First-principles data

Task: estimate the r2SCAN+rVV10 result for a Pca2_1 ZrO₂ (110) slab in vacuum (8 cation layers) (P ∥ c, 1 HF(ads) per face, 37 Å² cell) (remark: not checked against measurements).
Answer: in-plane surface stress τ in the direction of the 5.08 Å cell vector (positive in tension) -1.59 N/m, τ⊥ (surface stress normal to the 5.08 Å cell edge, tension positive) 0.79 N/m and absolute off-diagonal component of the surface stress tensor, with one axis along the 5.08 Å cell edge 0.01 N/m